DFT results

Compound  Case  Method  Remark  Result
Cl/Si(100)-(2×1) with Cl-Si-Si-Cl dimers  etch step (*Si)2(*SiCl)SiCl + HCl(g) → (*Si)2SiCl2 + *SiHCl (HCl breaking the Si-Si dimer bond; doped with As; As in place of a subsurface Si, two bonds from the site), 1.18 nm² cell  HSE06-D3(BJ)//r2SCAN+rVV10  a state is metallic, and so sensitive to the k-mesh; for very heavy doping, and the dopant's effect is uncertain by about 0.1 eV; its electronic state is in doubt; its k-points omit Γ, so the gap may be too wide  computed HOMO–LUMO gap of the thin slab with the reaction products adsorbed, including surface states 0.00 eV
β-Si3N4(0001) with 6.0 NH2 and 6.0 NH per nm²  reaction N-H* + N-Ta(NMe2)4* → (N)2Ta(NMe2)3* + HNMe2 (later ligand exchange; following N-H* + Ta(NMe2)5 → N-Ta(NMe2)4* + HNMe2; the grafted Ta is bonded to one NH of the surface), 1.50 nm² cell  HSE06-D3(BJ)//r2SCAN+rVV10  may be largely strain  computed gap between the highest occupied and lowest unoccupied levels of the reacted thin slab (surface states included, any gaseous product removed) 3.64 eV; ε_HOMO of the product slab relative to the vacuum level after removal of any volatile product -4.81 eV; post-reaction slab LUMO (vs. vacuum, any volatile product removed) -1.18 eV
amorphous SiO₂ with an areal fluorine density of 4.1 atoms/nm²  etch step (*O)2SiF2 + HCl(g) → (*O)SiClF2 + *OH (HCl breaking the Si-O back bond; once the site has reacted with 1 HF), at the Si that starts bonded to F at 1.56, F at 1.57, O at 1.60 and O at 1.60 Å, whose 1.60 Å bond breaks, 1.45 nm² cell  HSE06-D3(BJ)//r2SCAN+rVV10  one edge is a state of the slab's back; one patch of a glass that a learned potential made; one site of one small amorphous model; the surface is metastable, as it has a lower form  computed thin-slab energy gap before the reaction step, taking surface states into account 7.67 eV; slab valence band maximum (VBM) including surface states, relative to vacuum, before reaction -9.83 eV; slab conduction band minimum (CBM) including surface states, relative to vacuum, before reaction -2.16 eV; computed thin-slab bandgap (transition state, surface states included) 6.49 eV; computed HOMO–LUMO gap of the thin slab with the reaction products adsorbed, including surface states 7.57 eV
hydroxylated β-Ga2O3(010), with 5.8 terminal OH and 5.8 bridging OH per nm²  etch step *Ga + *OH + HCl(g) + H2O(g) → *Ga-Cl + H2O(g) + H2O(g) (HCl turning OH into H2O, with H2O as the proton's relay), 1.37 nm² cell  r2SCAN+rVV10  -  computed thin-slab energy gap before the reaction step, taking surface states into account 3.40 eV; computed electronic band gap of the thin slab model at the end of the step, including surface states, with any evolved gas removed 3.15 eV
bare (110) surface of GaSb  etch step *GaBr + HBr(g) → *GaBr-Br + H (on 1 Sb), where Br is shared with Ga (HBr splitting its H-Br bond; once the site has reacted with 1 HBr), 1.58 nm² cell  HSE06-D3(BJ)//r2SCAN+rVV10  its k-points omit Γ, so the gap may be too wide  computed thin-slab energy gap before the reaction step, taking surface states into account 1.65 eV; slab valence band maximum (VBM) including surface states, relative to vacuum, before reaction -5.46 eV; slab conduction band minimum (CBM) including surface states, relative to vacuum, before reaction -3.80 eV; computed HOMO–LUMO gap of the thin slab with the reaction products adsorbed, including surface states 1.52 eV
non-crystalline Si₂N₂O with functional groups at areal densities of 1.7 nm⁻² (NH₂), 3.4 nm⁻² (OH) and 3.4 nm⁻² (NH)  etch step (*NH)2(*O)Si(OH) + HF(g) + H2O(g) → (*NH)2SiF(OH) + *OH + H2O(g) (HF breaking the Si-O back bond, with H2O as the proton's relay), at the Si that starts bonded to O at 1.62, O at 1.66, N at 1.70 and N at 1.73 Å, whose 1.66 Å bond breaks, 1.18 nm² cell  HSE06-D3(BJ)//r2SCAN+rVV10  its edge-sharing tetrahedra may be unusually reactive; one patch of a glass that a learned potential made; one site of one small amorphous model; the surface is metastable, as it has a lower form  computed electronic band gap of the thin slab model at the end of the step, including surface states, with any evolved gas removed 5.23 eV; position of the slab's highest occupied electronic level after the step and loss of any gaseous product (vacuum level set to zero) -6.65 eV; E_LUMO of the reacted slab (E_vac = 0, any gas product removed) -1.42 eV
otherwise H-covered Al₀.₅Ga₀.₅N(0001) surface  reaction NH2* + H* → NH3(g) (recombinative desorption) at two neighbouring top atoms (Ga-NH2 and Ga-H), H on three top atoms in four, 1.02 nm² cell  HSE06-D3(BJ)//r2SCAN+rVV10  its k-points omit Γ, so the gap may be too wide; one random arrangement of the alloy; the initial surface has a lower form; the surface rearranged as it relaxed  computed E_LUMO − E_HOMO of the thin slab before the step (surface states counted) 4.61 eV; highest occupied orbital energy E_HOMO of the unreacted slab (vacuum level at zero) -7.67 eV; lowest unoccupied orbital energy of the unreacted slab on the vacuum scale -3.06 eV
(100)-oriented Si₀.₅Ge₀.₅ with a 2×1 surface whose dimer atoms each carry one H  etch step (*Si)Si(OH)3 + H2O(g) → *SiH + Si(OH)4(g) (H2O breaking the last Si-Si back bond; once the site has reacted with 2 H2O), at the Si that starts bonded to O at 1.63, O at 1.64, O at 1.64 and Si at 2.35 Å, whose 2.35 Å bond breaks, 1.22 nm² cell  r2SCAN+rVV10  its k-points omit Γ, so the gap may be too wide; one random arrangement of the alloy  computed thin-slab energy gap before the reaction step, taking surface states into account 1.80 eV; computed thin-slab bandgap (transition state, surface states included) 1.56 eV
clean InP(001)-2×4 with heterodimers  reaction Bi(CH3)3(g) → Bi(CH3)2* + CH3* (dissociative adsorption; Bi(CH3)2 goes to the In atom and CH3 to the P atom) at the two atoms of one dimer (bare In and bare P), 2.77 nm² cell  HSE06-D3(BJ)//r2SCAN+rVV10  its k-points omit Γ, so the gap may be too wide  computed E_LUMO − E_HOMO of the thin slab before the step (surface states counted) 1.69 eV; highest occupied orbital energy E_HOMO of the unreacted slab (vacuum level at zero) -4.76 eV; lowest unoccupied orbital energy of the unreacted slab on the vacuum scale -3.08 eV; computed electronic gap of the thin slab model with its surface states in the TS structure 1.29 eV; computed HOMO–LUMO gap of the thin slab with adsorbed reaction products (including surface states) 1.64 eV
clean AlAs(110) surface  reaction NH3(g) → NH2* + H* (dissociative adsorption; NH2 goes to the Al atom and H to the As atom) at two bonded surface atoms (bare Al and bare As), 1.36 nm² cell  HSE06-D3(BJ)//r2SCAN+rVV10  its k-points omit Γ, so the gap may be too wide  computed E_LUMO − E_HOMO of the thin slab before the step (surface states counted) 2.20 eV; highest occupied orbital energy E_HOMO of the unreacted slab (vacuum level at zero) -6.00 eV; lowest unoccupied orbital energy of the unreacted slab on the vacuum scale -3.80 eV; computed electronic gap of the thin slab model with its surface states in the TS structure 2.27 eV; computed HOMO–LUMO gap of the thin slab with adsorbed reaction products (including surface states) 2.30 eV
clean AlN(101̄0) surface  reaction CBr4(g) → CBr3* + Br* (dissociative adsorption; CBr3 goes to the Al atom and Br to the N atom) at two bonded surface atoms (bare Al and bare N), 1.23 nm² cell  HSE06-D3(BJ)//r2SCAN+rVV10  a much lower form of the product may exist; its k-points omit Γ, so the gap may be too wide  computed gap between the highest occupied and lowest unoccupied levels of the reacted thin slab (surface states included, any gaseous product removed) 2.86 eV; ε_HOMO of the product slab relative to the vacuum level after removal of any volatile product -6.02 eV; post-reaction slab LUMO (vs. vacuum, any volatile product removed) -3.17 eV
bare (110) surface of GaP  etch step *GaBr2 + Br2(g) → *GaBr2-Br + Br (on 1 P), where Br is shared with Ga (Br2 splitting its Br-Br bond; once the site has reacted with 2 Br2), 1.25 nm² cell  HSE06-D3(BJ)//r2SCAN+rVV10  its k-points omit Γ, so the gap may be too wide  computed thin-slab energy gap before the reaction step, taking surface states into account 2.22 eV; slab valence band maximum (VBM) including surface states, relative to vacuum, before reaction -6.51 eV; slab conduction band minimum (CBM) including surface states, relative to vacuum, before reaction -4.28 eV; computed HOMO–LUMO gap of the thin slab with the reaction products adsorbed, including surface states 2.32 eV
bare (110) surface of In₀.₅Ga₀.₅As  etch step *AsH + HF(g) → F (on 1 In) + *AsH-H (HF splitting its H-F bond; once the site has reacted with 1 HF), 1.46 nm² cell  HSE06-D3(BJ)//r2SCAN+rVV10  its k-points omit Γ, so the gap may be too wide; the alloy is an ordered stand-in  computed thin-slab energy gap before the reaction step, taking surface states into account 2.02 eV; slab valence band maximum (VBM) including surface states, relative to vacuum, before reaction -5.78 eV; slab conduction band minimum (CBM) including surface states, relative to vacuum, before reaction -3.77 eV; computed HOMO–LUMO gap of the thin slab with the reaction products adsorbed, including surface states 2.01 eV
H-terminated Ge(111) (one H per surface Ge atom)  etch step (*Ge)3Ge• + BCl3(g) → (*Ge)3GeCl + BCl2(g) (the dangling bond taking Cl from BCl3), 1.25 nm² cell  HSE06-D3(BJ)//r2SCAN+rVV10  its k-points omit Γ, so the gap may be too wide  computed thin-slab energy gap before the reaction step, taking surface states into account 0.88 eV; slab valence band maximum (VBM) including surface states, relative to vacuum, before reaction -4.88 eV; slab conduction band minimum (CBM) including surface states, relative to vacuum, before reaction -4.00 eV; computed electronic band gap of the thin slab model at the end of the step, including surface states, with any evolved gas removed 1.82 eV; position of the slab's highest occupied electronic level after the step and loss of any gaseous product (vacuum level set to zero) -5.18 eV; E_LUMO of the reacted slab (E_vac = 0, any gas product removed) -3.36 eV
fluorinated wurtzite ZnO(0001) at a bridging F density of 5.6 per square nanometre  etch step *ZnF2 + *O + HF(g) + HF(g) → *ZnF2-F + *O-H + HF(g), where F is shared with Zn and Zn (HF splitting its H-F bond over ZnF2 and O, with a second HF as the proton's relay), 1.08 nm² cell  HSE06-D3(BJ)//r2SCAN+rVV10  the polar slab has an unscreened field  computed thin-slab energy gap before the reaction step, taking surface states into account 2.91 eV; slab valence band maximum (VBM) including surface states, relative to vacuum, before reaction -7.64 eV; slab conduction band minimum (CBM) including surface states, relative to vacuum, before reaction -4.73 eV